formula; symmetry; system; theory; polycrystalline shear wave velocity [km s⁻¹]; Debye temperature from elastic constants [K]; expt.
zinc-blende ZnTe; -; uniaxially strained by +2% along [111]; DFT (PBEsol); 2.057; 224.3; unstrained ZnTe (F-43m): Debye temperature 223 K
Be1 Cd3 Te4; #215; -; DFT (PBEsol); 1.755; 186.9; -
silver metasilicate (Ag2SiO3); #63; -; DFT (PBEsol); 2.005; 277.4; -
Cl4 K3 Rb1; #221; -; PET-OMAD-S (machine-learned potential); 2.041; 213.8; K0.75Rb0.25Cl (alloy, rock salt, Fm-3m): transverse speed of sound 1.986 km/s (300 K, Hill average from single-crystal constants, resonance), Debye temperature 207.1 K (300 K, from elastic constants, Hill average from single-crystal constants, resonance)
Cl3 H1 Li4; #221; -; DFT (PBEsol); 3.667; 490.0; -
Al4 Mg1 O8 Zn1; #216; -; PET-OMAD-S (machine-learned potential); 5.044; 788.9; -
C2 Ta1 Ti1; #123; -; PET-OMAD-S (machine-learned potential); 4.124; 622.9; -
zinc-blende gallium antimonide; #216; biaxial ε∥ = +2%, (110) plane; DFT (PBEsol); 2.365; 252.7; unstrained GaSb (F-43m): transverse speed of sound 2.52 km/s, Debye temperature 265 K (bulk value)